Q: What does evGW@r2SCAN give for monoclinic Na<sub>2</sub>YBiTe<sub>4</sub> (space group No. 10) ((100) plane strained biaxially by -1%)?
A: The theoretical smallest direct gap is 2.473 eV.